First-principles data

Compound, Space group, Case, Functional, Remark, Result
PbSiO3 (lead metasilicate), Pm-3m, with the lattice vectors of PbGeO3, LDA, -, mean distance to the nearest neighbour 2.062 Å; mean distance from the Si site to its 6 nearest neighbours 1.904 Å
TiWO4, Cmmm, "uniaxially strained by +1% along [001], zero transverse strain", PBEsol, -, mean distance to the nearest neighbour 1.977 Å; shortest distance from Ti to its first shell of neighbours 1.972 Å; longest distance from Ti to its first shell of neighbours 2.003 Å
ZrC (zirconium carbide), P63mc, "(0001) in-plane biaxial strain of -3%, no out-of-plane cell relaxation", PBEsol, -, mean distance to the nearest neighbour 2.131 Å; shortest distance from C to its first shell of neighbours 2.117 Å; longest distance from C to its first shell of neighbours 2.168 Å
ordered InTe0.5S0.5, Fmmm, "uniaxially strained by +1.6% along [001], zero transverse strain", r²SCAN, -, mean distance to the nearest neighbour 2.830 Å; shortest distance from S to its first shell of neighbours 2.507 Å; longest distance from S to its first shell of neighbours 2.507 Å
manganese metagermanate ilmenite, -, "uniaxially strained by +2% along [0001], zero transverse strain", PBEsol, -, mean distance to the nearest neighbour 1.936 Å; shortest distance from O to its first shell of neighbours 1.899 Å; longest distance from O to its first shell of neighbours 2.088 Å
HfVNb2N4, P2/m, on the lattice of HfTaNb2N4, LDA, -, mean distance to the nearest neighbour 2.169 Å; mean distance from the V site to its 6 nearest neighbours 2.146 Å
MgGeO3 (magnesium metagermanate), R-3, with the lattice vectors of MnGeO3, PBEsol, -, mean distance to the nearest neighbour 1.931 Å; mean distance from the Mg site to its 6 nearest neighbours 2.163 Å
CoIrGeSi, P21, "(001) in-plane biaxial strain of +3%, no out-of-plane cell relaxation", PBE, -, mean distance to the nearest neighbour 2.334 Å; shortest distance from Si to its first shell of neighbours 2.283 Å; longest distance from Si to its first shell of neighbours 3.161 Å
CsCl-type cesium hydride, -, "[110], [001] shear strain component = +1.5%", PBE, -, mean distance to the nearest neighbour 3.318 Å; shortest distance from Cs to its first shell of neighbours 3.318 Å; longest distance from Cs to its first shell of neighbours 3.365 Å
Ga4TeSe2S, P3m1, -, PBE+D3(BJ), -, mean distance to the nearest neighbour 2.474 Å; lattice constant a 3.817 Å; mean distance from the Ga site to its 4 nearest neighbours 2.491 Å
wurtzite cadmium oxide, P63mc, "(11-20) in-plane biaxial strain of +2%, no out-of-plane cell relaxation", PBEsol, -, mean distance to the nearest neighbour 2.222 Å; shortest distance from Cd to its first shell of neighbours 2.222 Å; longest distance from Cd to its first shell of neighbours 2.239 Å
Au2AgBi, P-6m2, -, PBEsol, doubtful, mean distance to the nearest neighbour 2.763 Å; lattice constant a 4.310 Å; lattice constant c 5.559 Å
NiAg2GeO4, Pmm2, "(001) in-plane biaxial strain of +2%, no out-of-plane cell relaxation", PBEsol, -, mean distance to the nearest neighbour 2.041 Å; shortest distance from O to its first shell of neighbours 1.865 Å; longest distance from O to its first shell of neighbours 2.008 Å
Cu6YLu, R-3m, with the lattice vectors of LuYAg6, PBEsol, -, mean distance to the nearest neighbour 2.789 Å; mean distance from the Cu site to its first shell of neighbours 3.002 Å
Be2Na2O3, P21/c, "[001], [010] shear strain component = +3.38%", PBEsol, -, mean distance to the nearest neighbour 1.799 Å; shortest distance from Na to its first shell of neighbours 2.182 Å; longest distance from Na to its first shell of neighbours 2.319 Å
NiPtFe, Imm2, with the lattice vectors of FeCoNi, PBEsol, -, mean distance to the nearest neighbour 2.442 Å; mean distance from the Pt site to its 12 nearest neighbours 2.476 Å